Computed values

Crystal & Space group & Case & Method & Remark & Result \\
\hline
monoclinic MnCo$_{2}$Pt$_{8}$ & C2/m, #12 & -3% biaxial strain parallel to (100) & PBEsol & - & density of electronic states g(E) within roughly 0.4 eV on either side of the Fermi level 1.115 states/eV per atom; spin polarization around the Fermi energy -16.14 %; maximum local spin moment 3.452 Bohr magnetons; total energy per atom referenced to zero strain 28.72 meV per atom; mean in-plane normal stress in the tension-positive convention -11.35 GPa \\
tetragonal La$_{2}$Pd$_{3}$CuAl$_{4}$ & P$\bar{4}$m2, #115 & - & PBEsol & doubtful & density of electronic states g(E) within roughly 0.2 eV on either side of the Fermi level 0.710 states/eV per atom \\